DFT results

crystal  theory  Ge-Cl distance (reacting bond in the first reactant) [Å]  Ge-Cl Mayer bond order (reacting bond in the first reactant)  Hirshfeld charge on the Ge in the first reactant [e]  H-F distance (reacting bond in the second reactant) [Å]  H-F Mayer bond order (reacting bond in the second reactant)
gas-phase conversion of GeClF3 to GeF4 via protonolysis by HF with release of HCl  ωB97X-D3(BJ)  2.08  1.17  0.67  0.93  0.97